NiMn₂O₃ (P3̄m1), (101̄0) face, 8.0 Å thick film
functional: MACE-MPA-0 (machine-learned potential)
surface energy: 1.75 J/m²